Simulation summary

When a C vacancy near the interface of SiO2 on 4H-SiC(11-20) (6.8 Å past interface 2 into 4H-SiC, position bonded to 4 silicon atoms) is calculated with HISS (remark: one site in one model; shallow levels aren't counted), the thermodynamically stable charge state with E_F at the 4H-SiC valence band maximum is 2 e and the stable charge state for E_F at the 4H-SiC conduction band minimum is -2 e.